Calculated properties

TaNbSi3C5 (space group P3m1), +2% uniaxial strain along [1-100], other dimensions held / GGA-PBEsol / average DOS within approximately ±0.2 eV of the Fermi level 0.333 states/eV per atom / strain energy per atom 5.639 meV atom⁻¹ / σ (uniaxial, tension positive) 7.728 GPa
intermetallic CoNiAgCu (space group Pmm2, No. 25), uniaxial strain ∥ [001]: +0.5% / HSE / average DOS within approximately ±0.2 eV of the Fermi level 0.308 states/eV per atom / spin polarization near the Fermi level -33.87 % / largest single-site spin moment (m_max) 2.185 μB
intermetallic La3RuSn (space group Pm-3m, No. 221) / SOGGA / average DOS within approximately ±0.2 eV of the Fermi level 0.574 states/eV per atom / G_VRH 29.26 GPa / Hill-averaged Young's modulus 75.67 GPa / c11 109.0 GPa / c12 36.96 GPa / c44 25.44 GPa
Ni2Ag2In5Bi (space group P3m1), +1.5% biaxial strain in the (0001) plane / r2SCAN+rVV10 (remark: doubtful) / average DOS within approximately ±0.2 eV of the Fermi level 0.424 states/eV per atom
Ga2Zr6SO (space group Fm-3m, No. 225) / r²SCAN / average DOS within approximately ±0.2 eV of the Fermi level 0.632 states/eV per atom
Ca3TaO6 (calcium tantalum oxide) (space group C2/m, No. 12), ε_biax = +4.5% in the (100) plane / GGA-PBEsol / average DOS within approximately ±0.2 eV of the Fermi level 0.881 states/eV per atom / strain energy per atom 31.31 meV atom⁻¹ / half-trace of the in-plane stress tensor (compression negative) 8.343 GPa
La2Ni4P3 (space group I-4m2) / GGA-PBEsol / average DOS within approximately ±0.2 eV of the Fermi level 0.291 states/eV per atom / G_VRH 69.08 GPa / Hill-averaged Young's modulus 178.5 GPa / c11 243.5 GPa / c12 85.88 GPa / c13 95.08 GPa
intermetallic PtPd2Tl (space group P4/mmm, No. 123) / MS-B86bl / average DOS within approximately ±0.2 eV of the Fermi level 0.884 states/eV per atom / Fermi-surface average of v_F 3.274 10⁵ m/s